First-principles data

When orthorhombic LiInSe2 is calculated with HSE06, the computed smallest direct band-gap energy Eg,dir is 2.66 eV and the bandgap calculated with spin–orbit coupling (SOC) is 2.52 eV. In the lab, it shows a band gap of 2.83 eV (298 K).
We ran r2SCANh on Mg15AlSi15BAs24P8 (P1, no. 1) and found that its density ρ is 3.34 g cm⁻³ and its formation energy ΔEcp relative to the most competing phases is 46 meV/atom.
When Zn3N2 (Ia-3, no. 206) is calculated with HSE06, the V/N is 12 A^3/atom.
We ran r2SCAN+U on BeCo2O4 (Pnma, no. 62) and found that its net magnetization is 0.0 μB per atom.